HSE06 (partly with r2SCAN force constants) + T-matrix and Boltzmann transport predicts that vanadium on the Al site in wurtzite AlN (N_defect = 1e20 cm^-3, charge state +2, free-carrier scattering omitted) (remark: the same calculation in r2SCAN missed its lab check on dopants that give free carriers; the defect's scattering is probably a little low) has a κ_lat perpendicular to c at room temperature of 218 W/(m K) and a phonon thermal conductivity parallel to the c-axis at room temperature of 199 W/(m K).

r2SCAN + T-matrix and Boltzmann transport gives N on the O site (N_O) in α-Ga2O3 [R-3c] (charge state -1, free-carrier scattering neglected, defect concentration 1 × 10²⁰ cm⁻³, directionally averaged) (remark: this method missed its lab check on dopants that give free carriers; the defect's scattering is probably a little low) a κ_lat at room temperature with the defect modeled as a pure force-constant perturbation of 16.0 W/(m K).